DFT results

| crystal | space group | case | functional | remark | Ea for diffusion at constant cv [eV] |
|---|---|---|---|---|---|
| cubic nickel monoaluminide | Pm3̄m | vacancy-mediated migration of Au, substitutional on the Al site, paired with V_Al | PBEsol on r²SCAN geometries | the same calculation in r2SCAN missed its lab check | 2.35 |
| cubic titanium carbide | Fm3̄m | vacancy-mediated migration of Pt, substitutional on the C site, paired with V_C | RPBE on r²SCAN geometries | the same calculation in r2SCAN missed its lab check | 2.27 |